A sheet of NbWS4 (+4% biaxial strain in its plane) was studied in PET-MAD-S 1.6 (machine-learned potential), where its ΔE vs. the undeformed cell equals 42.19 meV atom⁻¹ and its average in-plane stress σ$_{2D}$ (+ tensile, − compressive) equals 5.171 N/m.
Ba$_{3}$HfTi$_{2}$O$_{9}$ [No. 99] (-3.6% biaxial strain in the (001) plane) was studied in GGA-PBE, where its calculated band gap E$_{g}$ equals 1.69 eV.